| Crystal | Space group | Functional | Electronic density of states near the Fermi level (within about 0.2 eV) [states/eV per atom] | Fermi velocity averaged over the Fermi surface [10⁵ m/s] |
|---|---|---|---|---|
| InGaSn2 | P4/mmm | HSE06 | 0.409 | 12.81 |